polar orthorhombic hafnium oxide (Pca2<sub>1</sub>, No. 29), Zr–La defect pair (ZrHf–LaHf), charge 0, spin 1/2, about C1 symmetry, nucleus: Hf with 7 O at 2.03 to 2.26 Å, 4.01 Å from the atom with the most spin by HSE06 hybrid DFT (remark: a lower, rearranged state exists; the electron may be partly the host's own; the isotropic part lacks core polarization) => ¹⁷⁷Hf isotropic hyperfine parameter a<sub>iso</sub> 13.4 MHz, axial part (A∥ − A<sub>iso</sub>)/2 of the ¹⁷⁷Hf hyperfine tensor 5.00 MHz